Simulation summary

4H-SiC (space group P63mc), F on C's site next to a vacancy of Si, on the hexagonal site of C and the quasi-cubic site of Si, net spin 1 μB at charge 0 and 0 μB at charge -1 by DD-r2SCAN + one-dimensional multiphonon theory with HSE06 coupling (remark: from an extrapolated curve; other routes probably dominate; such values missed their lab check badly, and real capture can be far faster) -> direct multiphonon capture cross-section at 300 K (hole capture at charge -1) 4.5e-24 cm²
Nb_Si in an amorphous-SiO$_{2}$ stack between Mo(110) electrodes carrying 1.8×10¹⁴ additional O per cm², distance 2.6 Å to the electrode's outermost atomic plane, interface 1, bonds to 4 O, 8.9×10¹³ cm⁻² by LAK (remark: one site in one model; includes a wider rearrangement of the stack; not checked against measurements) -> formation energy at the electrode's Fermi level (against bcc Nb and Si) -0.17 eV
Ru(cyclo[CH2CHCHCHCHCH]) adsorbed on Al-terminated RuAl(100) by rev-vdW-DF2 -> net Bader charge on the adsorbate -1.81 e, work function change on adsorption (one adsorbate per 1.07 nm²) 0.14 eV, highest harmonic wavenumber of the adsorbate 3111 cm-1
SrNi2Ge2 (space group I4/mmm), r2SCAN structure by r2SCAN + spin-orbit coupling + Boltzmann transport with a constant mean free path (remark: the same calculation in r2SCAN missed its lab check) -> apparent carrier density from the size of the mean Hall coefficient at 295 K 24.1 ×10²² cm⁻³, Hall mobility at 295 K per nm of mean free path 0.244 cm²/(V s)
the gas-phase silylation RhCl(CO)2 + Si2Cl6 → Rh(SiCl3)(CO)2 + SiCl4 by ωB97X-D3(BJ) -> Rh-Cl distance (reacting bond in the first reactant) 2.24 Å, Rh-Cl Mayer bond order (reacting bond in the first reactant) 0.84, Hirshfeld charge on the Rh in the first reactant 0.27 e, Si-Si distance (reacting bond in the second reactant) 2.31 Å, Si-Si Mayer bond order (reacting bond in the second reactant) 0.90, Hirshfeld charge on the Si at the reaction site in the second reactant 0.24 e
4-atom Mo cluster on bare Si0.5Ge0.5(100), with buckled dimers (p(2×2)), adsorption only, no surface reaction by GGA-PBEsol (remark: the same calculation in r2SCAN+rVV10 missed its lab check; may include a change of the surface itself; an atom lies within the surface; a much lower form may have been missed; rests on an intact structure that is metastable against reacting with the surface; the heaped form may be barely stable, or a saddle; the flat form isn't level) -> energy of the heaped or upright form less the flat-lying form 0.85 eV
Mg/Hf co-substituted wurtzite GaN with cation-site fractions of 8.33% Mg and 8.33% Hf, (0001) growth plane, 0% biaxial strain, one quasi-random Ga$_{40}$Mg$_{4}$Hf$_{4}$N$_{48}$ simulation cell, free of domain walls by r2SCAN+rVV10 (remark: this method missed its lab check) -> piezoelectric constant d33,f of a clamped film (along its normal) 3.86 pm/V
reaction of Si(OH)$_{3}$-SiH$_{3}$ with H$_{2}$O$_{2}$/HCl in water (Si-Si bond oxidation, silicon cluster model), 3 extra waters included explicitly, relative to the preassociated etchant at 1 M, multistep oxidation path by ωB97M-V/SMD//B3LYP-D4 (remark: this method missed its lab check; the change with temperature is unreliable) -> Gibbs energy barrier at 80 °C (largest rise from the reactants or any minimum reached first) 101.3 kJ/mol, log10 of the Eyring rate per bond in s⁻¹ (80 °C, 1 mol/L of preassociated etchant) -2.1
bare α-quartz SiO2(0001), closed by siloxane bridges, band of the antisymmetric Hf-N stretch of N bonded to two C and Hf (mixed with the rock of CH3 bonded to C; skeletal bend at N bonded to two C and Hf; 2 modes per cell) at the reacting site after the step Hf(NEtMe)4 → Hf(NEtMe)3* + NEtMe*, supercell cross-section 1.4 nm² by r2SCAN+rVV10 (remark: such values missed their lab check in r2SCAN+rVV10; the product may have lower forms) -> harmonic wavenumber of the band's lowest mode 564 cm-1, harmonic wavenumber of the band's highest mode 575 cm-1
aqueous [VF4(H2O)2]²⁻, octahedral, quartet by B3LYP-D4/C-PCM with 12 explicit outer waters -> mean bond length from V to F 2.101 Å, mean bond length from V to water 2.226 Å, number of hydrogen bonds donated to the outer waters 4, number of hydrogen bonds accepted from the outer waters 11
H-terminated GaN(0001)-(2×2) with N adatoms, neutral B atom on Ga's site, periodic surface cell, 1.05 nm² by r2SCAN+rVV10 (remark: includes a rearrangement of the surface; the dopant has lost some of that site's bonds) -> Bader charge of the B atom (in the top atomic layer (a site that bears an adatom)) 2.25 e
m-HfO$_{2}$, interstitial Ta atom (Ta$_{\mathrm{i}}$), charge 0, spin 1/2, about C1 symmetry, nucleus: Hf with 7 O at 2.04 to 2.26 Å, 3.78 Å from the atom with the most spin by HSE (remark: hardly checked against measurements for such a metal; the orbital term is left out, and may be large; the isotropic part lacks core polarization) -> isotropic ¹⁷⁷Hf hyperfine coupling a 9.54 MHz, axial ¹⁷⁷Hf hyperfine coupling b (A∥ = a + 2b) 0.33 MHz
bare cobalt (0001) facet, etch step CHF3(g) → CHF2 (on 2 Co) + F (on 3 Co) (CHF3 breaking its C-F bond), 0.84 nm^2 surface supercell by rev-vdW-DF2//r2SCAN+rVV10 (remark: not checked against measurements) -> activation barrier (from the adsorbed state) 1.40 eV, transition-state energy (relative to the separated reactants) 1.25 eV, reverse barrier 1.60 eV, overall barrier (largest rise from any state to a later one) 1.40 eV
single Ru atom adsorbed on Mo(110) with 1/4 of the top-layer Mo atoms replaced by Ru by transition-state theory on RPBE with r2SCAN+rVV10's prefactor (remark: not checked against measurements; the added element's arrangement is assumed) -> rate per path of hopping in the easiest direction (25 °C) 0.031 s⁻¹, rate per path of hopping in the easiest direction (100 °C) 18 s⁻¹, rate per path of hopping in the easiest direction (250 °C) 26000 s⁻¹, rate per path of hopping in the easiest direction (400 °C) 1.5e+06 s⁻¹
a regular Hf-O bond near the interface of amorphous HfO2 on amorphous In2O3, 2.0 Å into the amorphous HfO2 from interface 1, total charge 0, reaction: among the atoms of Hf-O + HF, a step that breaks O-H and forms O-H by HISS (remark: one path at one site in one model; an end point may not be fully relaxed; not checked against measurements) -> reaction energy (final less initial state) 0.51 eV
Cl_O defect in amorphous InGaZnO$_{4}$ with a low mass density of 5.53 g cm⁻³, where the host O had bonds of 1.86 Å to Ga, 1.96 Å to Zn and 2.11 Å to In by r²SCAN (remark: a learned potential made the glass; not checked against measurements; one site in one model; in a larger cell the conduction band may take its electrons) -> transition level below conduction band (+1/-1) -0.42 eV
gas-phase reaction CHICO → CHI + CO by CCSD(T)//PBE0-D3(BJ) (remark: not checked against measurements; a ground state's spin is unsure) -> reaction enthalpy at 298 K 260.5 kJ/mol
cluster of 4 Al atoms on the clean β-Mo$_{2}$N(001) surface, adsorption only, no surface reaction by r2SCAN+rVV10 (remark: this method missed its lab check; the slab's magnetism may be an artefact) -> energy of the heaped or upright form less the flat-lying form 1.36 eV
3-atom Rh cluster on a free-standing MoS$_{2}$ monolayer with 1/16 of the top-layer S atoms removed, adsorption only, no surface reaction by GGA-PBEsol (remark: the same calculation in r2SCAN+rVV10 missed its lab check) -> energy of the heaped or upright form less the flat-lying form 2.25 eV
NF⁺ formation from gaseous NHF⁺ by neutral loss of H by ωB97M-V//ωB97X-D3(BJ) (remark: not checked against measurements; a ground state's spin is unsure) -> dissociation energy at 0 K 3.74 eV
cubic Ag (space group Fm$\bar{3}$m, cubic), Cl adatom on the (111) surface, Cl in an fcc hollow at the {100}-microfaceted (A) step of unreconstructed (557), coordinated to 1 step-edge Ag and 2 terrace Ag, terrace width 14.1 Å, Cl spacing 8.6 Å along the step by GGA-PBEsol (remark: converged only to about 0.04 eV) -> change in the work function from the clean surface's 0.28 eV
a free-standing (001) film of 6 cation layers cut from polar orthorhombic (Pca21) HfO2, polar axis c, 1×2 cell, with 2 × (OH⁻ added on the positive face and H⁺ added on the negative face), doped with 2 Nd for Hf and 1 O vacancy per 52 Å² cell, dopants in the outermost cation layer at the polarization's positive face by r2SCAN on r2SCAN+rVV10 geometries (remark: not checked against measurements; sensitive to the arrangement of H) -> change on doping in the vacuum-level step (polarization's positive face minus polarization's negative face) -0.40 eV
Si (space group Fd-3m), Frank partial of vacancy type, Burgers vector 1/3⟨111⟩, line along ⟨110⟩, fault plane (111), lowest core structure found, dipole array with cores 16 Å apart by dielectric-dependent r2SCAN hybrid on r2SCAN geometries (remark: the same calculation in HSE06 missed its lab check) -> highest filled level above the bulk valence band (over both cores, with a bulk gap of 1.14 eV) 0.08 eV, lowest empty level above the bulk valence band (over both cores, with a bulk gap of 1.14 eV) 0.73 eV
(0001) surface of β-Si$_{3}$N$_{4}$ with NH$_{2}$ and NH coverages of 6.0 and 6.0 nm⁻², surface N atom (bonded to 3 H and Si; donating an H bond to Cl, donating an H bond to N; level with the adsorbate-free surface's top heavy atom) beside intact adsorbed TaCl5, areal coverage of 0.67 per square nanometer by r2SCAN on r2SCAN+rVV10 geometries (remark: a bond of the surface opens) -> Bader charge of N (ground state) -1.53 e, Bader charge of N (with the core hole, counting its charge) -1.46 e